Computed values

Formula	Space group	Theory	Result
HfIr	P21/m	r2SCAN	ρ 17.45 g/cm³; energy relative to competing phases 50 meV atom⁻¹; E_coh 7.75 eV per atom; DOS at the Fermi level 0.42 per eV per atom
HfCoSn	F-43m	r2SCAN	ρ 10.40 g/cm³; energy relative to competing phases 38 meV atom⁻¹; E_coh 5.14 eV per atom; DOS at the Fermi level 1.04 per eV per atom
NiPV	No. 189	r2SCAN	ρ 6.67 g/cm³; energy relative to competing phases 6 meV atom⁻¹; DOS at the Fermi level 0.49 per eV per atom
(S4N4)(SF2)4	I-4	PBE+D3	ρ 2.14 g/cm³